DFT results

compound & space group & method & remark & energy of formation [eV per atom] \\
\hline
ordered In0.25Al0.75Sb0.25As0.75 & P1, No. 1 & r2SCAN+SOC & doubtful: it includes the strain energy of another functional's geometry & -0.46 \\
Ni3Te2Se4 & C2/m, No. 12 & LDA & doubtful: it includes the strain energy of another functional's geometry & -0.22 \\
AgCu & P4/nmm, No. 129 & r2SCAN+SOC & doubtful: it includes the strain energy of another functional's geometry & 0.05 \\
CsRbPdH4 & I-4m2 & HSE06 & - & -0.35 \\